Simulation summary

formula; functional; remark; dTS(C–C) of the breaking bond [Å]; abs(ν_imag) at the TS, rigid slab [cm-1]; q_ads(TS), net Bader charge [e]; ΔZPE‡ (forward) [eV]
cyclo[CCCHCHCH]* → CHCHCCCH* on the Co/Si-terminated (110) surface of CoSi2; rev-vdW-DF2; the barrier may be far too high, as the path may not begin at the reactant's lowest pose; 2.24; 242; -2.84; -0.18
the reaction cyclo[CCCHCCH(O)CH]* → CHCCCHCCHO* on Ir(100); rev-vdW-DF2; -; 2.13; 288; -0.81; -0.07